Simulation summary

According to ωB97X-D3(BJ), the gas-phase addition MoO2Br2 + H2S → MoO(OH)(SH)Br2 has a Hirshfeld charge on the Mo in the first reactant of 0.83 e, a H-S distance (reacting bond in the second reactant) of 1.34 Å and a H-S Mayer bond order (reacting bond in the second reactant) of 0.99.